DFT results

* MoSeTe [P63mc, no. 186]: rev-vdW-DF2 formation energy -0.45 eV per atom
* Co2ZrSnH6 [Amm2], no spin: DFT-PBE volume 8.8 Å³ per atom